Simulation summary

Task: estimate the GGA-PBEsol result for ZnAlPS [R3m].
Answer: lowest ω_opt(Γ) (< 0 if imaginary) 82.86 cm-1

Q: What does HSE03 give for a two-dimensional crystal of GeSe?
A: The ionisation energy is 4.38 eV.

Q: What does SCAN give for RbFeF4 [P4/mmm] (+3% biaxial strain in the (001) plane)?
A: The largest atomic spin magnetic moment is 4.202 μB.

Q: What does r²SCAN give for AlScO₃ [R3̄c]?
A: The unit-cell edge length a is 5.118 Å, the lattice parameter c is 12.45 Å, the ρ is 4.230 g/cm³ and the average nearest-neighbor distance is 1.911 Å.
As measured, AlScO3 (perovskite, Pnma) has a density of 4.28 g/cm³.